Simulation summary

With r²SCAN, we obtain for Mg2PdPt4Zn3 intermetallic [Pmm2] a ρ of 12.91 g/cm3, an E_hull (compound itself excluded from the hull) of -1 meV per atom, a cohesive energy Ec of 4.21 eV/atom and a D(EF) of 0.18 per eV per atom.

With r²SCAN, we obtain for CsRb2 intermetallic [P63/mmc] (wavelength: 633, thickness: 10) a CIELAB a* of 0.00, a b* color value (+ yellow, − blue) of 10, a CIELAB chroma C*ab of 10, a solar absorptance αs (flat surface) of 26 %, a luminous transmittance in daylight (10 nm film) of 92 % and a width of the hyperbolic energy window of 0.00 eV.

With r2SCAN+rVV10, we obtain for LiBeP [P4/nmm] (species: O2) a negative of the reaction energy for O2 uptake of 10.55 eV per molecule and an O2 mass uptake (step 1) of 34.1 %.

With r²SCAN, we obtain for CsSb3O4I2 [P1] an E_hull (compound itself excluded from the hull) of 81 meV per atom.